{"compound": "reaction Ru(cod)(CO)3(g) + 19 N2O(g) → Ru(s) + 11 CO2(g) + 6 H2(g) + 19 N2(g)", "system": "cod: 1,5-cyclooctadiene", "method": "rev-vdW-DF2", "remark": "this method missed its lab check, putting depositions too far uphill", "reaction energy without zero-point or thermal corrections [eV]": -43.40, "reaction free energy at 200 °C with each gas at 1 bar [eV]": -55.98, "reaction free energy at 300 °C with each gas at 1 bar [eV]": -58.20, "reaction free energy at 400 °C with each gas at 1 bar [eV]": -60.46}
{"compound": "reaction Al(CH3CH(CH2)CH3)3(g) + Ti(N(CH3)2)3Cp(g) → TiAl(s) + 5 CH3C(CH2)CH3(g) + 3 HCN(g) + 7/2 H2(g)", "method": "rev-vdW-DF2", "remark": "this method missed its lab check, putting depositions too far uphill", "reaction energy without zero-point or thermal corrections [eV]": 8.11, "reaction free energy at 200 °C with each gas at 1 bar [eV]": 0.13, "reaction free energy at 300 °C with each gas at 1 bar [eV]": -1.29, "reaction free energy at 400 °C with each gas at 1 bar [eV]": -2.71}
{"compound": "reaction Ta(CH3O)5(g) + 4 SiH3Cl(g) → TaSi2(s) + 2 SiCl2(g) + 5 CO(g) + 27/2 H2(g)", "method": "RPBE//rev-vdW-DF2", "remark": "this method missed its lab check, putting depositions too far uphill", "reaction energy without zero-point or thermal corrections [eV]": 11.55, "reaction free energy at 200 °C with each gas at 1 bar [eV]": 0.11, "reaction free energy at 300 °C with each gas at 1 bar [eV]": -1.83, "reaction free energy at 400 °C with each gas at 1 bar [eV]": -3.78}
{"compound": "reaction 2 RuCp2(g) + 6 SiH3Cl(g) → Ru2Si3(s) + 3 SiCl2(g) + 10 C2H2(g) + 9 H2(g)", "method": "optB88-vdW//rev-vdW-DF2", "remark": "this method missed its lab check, putting depositions too far uphill", "reaction energy without zero-point or thermal corrections [eV]": 21.19, "reaction free energy at 200 °C with each gas at 1 bar [eV]": 9.91, "reaction free energy at 300 °C with each gas at 1 bar [eV]": 7.83, "reaction free energy at 400 °C with each gas at 1 bar [eV]": 5.72}
{"compound": "reaction Rh(CH2CHCHCH2)Cp(g) + 5/11 (CH3)3CNH2(g) → Rh(s) + 57/22 CH2CHCHCH2(g) + 5/11 HCN(g)", "method": "r²SCAN+rVV10//rev-vdW-DF2", "remark": "this method missed its lab check, putting depositions too far uphill", "reaction energy without zero-point or thermal corrections [eV]": 2.03, "reaction free energy at 200 °C with each gas at 1 bar [eV]": 0.42, "reaction free energy at 300 °C with each gas at 1 bar [eV]": 0.11, "reaction free energy at 400 °C with each gas at 1 bar [eV]": -0.20}
{"compound": "reaction Rh(acac)3(g) + Al(C2H5)3(g) → RhAl(s) + 3 CH3CHO(g) + 6 C2H4(g) + 3 CO(g)", "system": "acac: acetylacetonate", "method": "rev-vdW-DF2", "remark": "this method missed its lab check, putting depositions too far uphill", "reaction energy without zero-point or thermal corrections [eV]": 6.76, "reaction free energy at 200 °C with each gas at 1 bar [eV]": -1.67, "reaction free energy at 300 °C with each gas at 1 bar [eV]": -3.24, "reaction free energy at 400 °C with each gas at 1 bar [eV]": -4.80}
{"compound": "NiSi(s) growth from Ni(PF3)4 and SiH2Cl2 vapors with 4 PF3 and 2 HCl as gaseous by-products per formula unit", "method": "RPBE//rev-vdW-DF2", "remark": "this method missed its lab check, putting depositions too far uphill", "reaction energy without zero-point or thermal corrections [eV]": 1.94, "reaction free energy at 200 °C with each gas at 1 bar [eV]": -1.14, "reaction free energy at 300 °C with each gas at 1 bar [eV]": -1.72, "reaction free energy at 400 °C with each gas at 1 bar [eV]": -2.29}
{"compound": "net reaction Mo(C6H6)(CO)3(gas) + 6 O2(gas) → Mo(solid) + 6 CO2(gas) + 3 CO(gas) + 3 H2(gas)", "method": "optB88-vdW//rev-vdW-DF2", "remark": "this method missed its lab check, putting depositions too far uphill", "reaction energy without zero-point or thermal corrections [eV]": -21.39, "reaction free energy at 200 °C with each gas at 1 bar [eV]": -24.95, "reaction free energy at 300 °C with each gas at 1 bar [eV]": -25.58, "reaction free energy at 400 °C with each gas at 1 bar [eV]": -26.22}
{"compound": "the reaction NbBr5(g) + 13/4 SiH2Cl2(g) → NbSi2(s) + 5/4 SiBr4(g) + 13/2 HCl(g)", "method": "RPBE//rev-vdW-DF2", "remark": "this method missed its lab check, putting depositions too far uphill", "reaction energy without zero-point or thermal corrections [eV]": 3.17, "reaction free energy at 200 °C with each gas at 1 bar [eV]": 1.18, "reaction free energy at 300 °C with each gas at 1 bar [eV]": 0.80, "reaction free energy at 400 °C with each gas at 1 bar [eV]": 0.41}
{"compound": "reaction 3 Ir(Me-amd)(CO)2(g) + 10 SiH2I2(g) → Ir3Si5(s) + 5 SiI4(g) + 3 CH3CHNCH3(g) + 3 CH2NH(g) + 6 CO(g) + 17/2 H2(g)", "system": "Me-amd: N,N'-dimethylacetamidinate", "method": "r²SCAN+rVV10//rev-vdW-DF2", "remark": "this method missed its lab check, putting depositions too far uphill", "reaction energy without zero-point or thermal corrections [eV]": 1.29, "reaction free energy at 200 °C with each gas at 1 bar [eV]": -6.16, "reaction free energy at 300 °C with each gas at 1 bar [eV]": -7.55, "reaction free energy at 400 °C with each gas at 1 bar [eV]": -8.94}
{"compound": "reaction Rh(cod)Cp(g) → Rh(s) + 35/4 C(s) + 17/4 CH4(g)", "system": "cod: 1,5-cyclooctadiene", "method": "rev-vdW-DF2", "remark": "this method missed its lab check, putting depositions too far uphill", "reaction energy without zero-point or thermal corrections [eV]": -5.31, "reaction free energy at 200 °C with each gas at 1 bar [eV]": -7.59, "reaction free energy at 300 °C with each gas at 1 bar [eV]": -8.02, "reaction free energy at 400 °C with each gas at 1 bar [eV]": -8.43}
{"compound": "reaction Ir(acac)(CO)2(g) → Ir(s) + 2 CH2CO(g) + 1/2 C2H2(g) + 2 CO(g) + H2(g)", "system": "acac: acetylacetonate", "method": "r²SCAN+rVV10//rev-vdW-DF2", "remark": "this method missed its lab check, putting depositions too far uphill", "reaction energy without zero-point or thermal corrections [eV]": 6.17, "reaction free energy at 200 °C with each gas at 1 bar [eV]": 2.32, "reaction free energy at 300 °C with each gas at 1 bar [eV]": 1.64, "reaction free energy at 400 °C with each gas at 1 bar [eV]": 0.95}
{"compound": "the reaction WO2Cl2(g) + 5/3 Si3H8(g) → WSi2(s) + SiCl2(g) + 2 SiO(g) + 20/3 H2(g)", "method": "rev-vdW-DF2", "remark": "this method missed its lab check, putting depositions too far uphill", "reaction energy without zero-point or thermal corrections [eV]": 1.58, "reaction free energy at 200 °C with each gas at 1 bar [eV]": -2.51, "reaction free energy at 300 °C with each gas at 1 bar [eV]": -3.28, "reaction free energy at 400 °C with each gas at 1 bar [eV]": -4.05}
{"compound": "reaction 5 TaCl5(g) + 25/3 NH3(g) → Ta5N6(s) + 7/6 N2(g) + 25 HCl(g)", "method": "rev-vdW-DF2", "remark": "this method missed its lab check, putting depositions too far uphill", "reaction energy without zero-point or thermal corrections [eV]": 12.80, "reaction free energy at 200 °C with each gas at 1 bar [eV]": 3.05, "reaction free energy at 300 °C with each gas at 1 bar [eV]": 1.53, "reaction free energy at 400 °C with each gas at 1 bar [eV]": 0.00}
{"compound": "reaction 3 RhF6(g) + 17 SiH3Cl(g) → Rh3Si4(s) + 9/2 SiF4(g) + 17/2 SiCl2(g) + 51/2 H2(g)", "method": "rev-vdW-DF2", "remark": "this method missed its lab check, putting depositions too far uphill", "reaction energy without zero-point or thermal corrections [eV]": -39.54, "reaction free energy at 200 °C with each gas at 1 bar [eV]": -50.74, "reaction free energy at 300 °C with each gas at 1 bar [eV]": -52.83, "reaction free energy at 400 °C with each gas at 1 bar [eV]": -54.95}
{"compound": "reaction 3 CoSi(s) + CoH(PF3)4(g) → 4 CoP(s) + 3 SiF4(g) + 1/2 H2(g)", "method": "optB88-vdW//rev-vdW-DF2", "remark": "this method missed its lab check, putting depositions too far uphill", "reaction energy without zero-point or thermal corrections [eV]": -9.64, "reaction free energy at 200 °C with each gas at 1 bar [eV]": -11.34, "reaction free energy at 300 °C with each gas at 1 bar [eV]": -11.66, "reaction free energy at 400 °C with each gas at 1 bar [eV]": -11.97}
{"compound": "the reaction CoCp(CO)2(g) + 4 SiH2I2(g) → CoSi2(s) + CpH(g) + 2 SiI4(g) + 2 CO(g) + 7/2 H2(g)", "method": "optB88-vdW//rev-vdW-DF2", "remark": "this method missed its lab check, putting depositions too far uphill", "reaction energy without zero-point or thermal corrections [eV]": 0.19, "reaction free energy at 200 °C with each gas at 1 bar [eV]": -1.65, "reaction free energy at 300 °C with each gas at 1 bar [eV]": -2.00, "reaction free energy at 400 °C with each gas at 1 bar [eV]": -2.35}
{"compound": "reaction Co(iPr-dad)2(g) + 1/3 Si3H8(g) → CoSi(s) + 2 CH3CH(CH3)NCCHNC(CH3)CH3(g) + 10/3 H2(g)", "system": "iPr-dad: 1,4-diisopropyl-1,4-diazabutadiene", "method": "rev-vdW-DF2", "remark": "this method missed its lab check, putting depositions too far uphill", "reaction energy without zero-point or thermal corrections [eV]": 2.22, "reaction free energy at 200 °C with each gas at 1 bar [eV]": -1.22, "reaction free energy at 300 °C with each gas at 1 bar [eV]": -1.82, "reaction free energy at 400 °C with each gas at 1 bar [eV]": -2.42}
{"compound": "the reaction MoO2Br2(g) + 5/2 Si2H6(g) → MoSi2(s) + SiBr2(g) + 2 SiO(g) + 15/2 H2(g)", "method": "rev-vdW-DF2", "remark": "this method missed its lab check, putting depositions too far uphill", "reaction energy without zero-point or thermal corrections [eV]": 0.94, "reaction free energy at 200 °C with each gas at 1 bar [eV]": -3.21, "reaction free energy at 300 °C with each gas at 1 bar [eV]": -4.00, "reaction free energy at 400 °C with each gas at 1 bar [eV]": -4.78}
{"compound": "reaction 5 Nb(CH3)3Cl2(g) + 3/2 Si2Cl6(g) + 17 H2(g) → Nb5Si3(s) + 15 CH4(g) + 19 HCl(g)", "method": "r²SCAN+rVV10//rev-vdW-DF2", "remark": "this method missed its lab check, putting depositions too far uphill", "reaction energy without zero-point or thermal corrections [eV]": -4.86, "reaction free energy at 200 °C with each gas at 1 bar [eV]": -9.47, "reaction free energy at 300 °C with each gas at 1 bar [eV]": -10.67, "reaction free energy at 400 °C with each gas at 1 bar [eV]": -11.80}
{"compound": "net deposition reaction Ta(CH3)3Cl2 (g) + 3 Al(CH3)3 (g) -> Al3Ta (s) + 5 C2H6 (g) + 2 CH3Cl (g)", "method": "r²SCAN+rVV10//rev-vdW-DF2", "remark": "this method missed its lab check, putting depositions too far uphill", "reaction energy without zero-point or thermal corrections [eV]": -2.89, "reaction free energy at 200 °C with each gas at 1 bar [eV]": -2.97, "reaction free energy at 300 °C with each gas at 1 bar [eV]": -3.06, "reaction free energy at 400 °C with each gas at 1 bar [eV]": -3.14}
{"compound": "reaction 2 CoCp(CO)2(g) + 5 Al(CH3)3(g) + 15/2 H2(g) → Co2Al5(s) + 2 CH3CHCH2(g) + 2 C2H4(g) + 4 CO(g) + 10 CH3(g) + 5 CH4(g)", "method": "rev-vdW-DF2", "remark": "this method missed its lab check, putting depositions too far uphill", "reaction energy without zero-point or thermal corrections [eV]": 13.20, "reaction free energy at 200 °C with each gas at 1 bar [eV]": 7.81, "reaction free energy at 300 °C with each gas at 1 bar [eV]": 6.65, "reaction free energy at 400 °C with each gas at 1 bar [eV]": 5.54}
{"compound": "reaction 17/4 TaSi2(s) + Ta(N(CH3)2)5(g) → 5/4 Si3N4(s) + 19/4 SiC(s) + 21/4 TaC(s) + 15 H2(g)", "method": "RPBE//rev-vdW-DF2", "remark": "this method missed its lab check, putting depositions too far uphill", "reaction energy without zero-point or thermal corrections [eV]": -4.20, "reaction free energy at 200 °C with each gas at 1 bar [eV]": -14.70, "reaction free energy at 300 °C with each gas at 1 bar [eV]": -16.21, "reaction free energy at 400 °C with each gas at 1 bar [eV]": -17.75}
{"compound": "the reaction Ir(acac)(CO)2(g) + Al(C2H5)3(g) → IrAl(s) + CH3C(O)CHCCH2(g) + 3 C2H4(g) + 2 CO(g) + H2(g) + H2O(g)", "system": "acac: acetylacetonate", "method": "optB88-vdW//rev-vdW-DF2", "remark": "this method missed its lab check, putting depositions too far uphill", "reaction energy without zero-point or thermal corrections [eV]": 3.95, "reaction free energy at 200 °C with each gas at 1 bar [eV]": -0.70, "reaction free energy at 300 °C with each gas at 1 bar [eV]": -1.55, "reaction free energy at 400 °C with each gas at 1 bar [eV]": -2.39}